Calculated properties

Within r2SCAN0, CsNaSiF6 (F-43m, no. 216) is found to have a theoretical E_g^dir of 10.65 eV, a ρ_calc of 3.42 g cm⁻³ and an energy above the lowest-energy combination of other phases of 73 meV atom⁻¹.

LaAgAu (Cmcm) was studied in DFT-r2SCAN, where its magnetic moment per atom equals 0.00 Bohr magnetons per atom.

Within G0W0@HSE06, Rb2AgVS4 (Fddd, no. 70) (start: HSE06) is found to have a smallest direct quasiparticle gap from G0W0 on top of HSE06 of 3.06 eV and a minimum direct gap minus fundamental gap (G0W0 on HSE06) of 0.14 eV.

KNi2AlO6 (P6_3/mcm, no. 193) was studied in r2SCAN+rVV10, where its bulk modulus equals 76 GPa.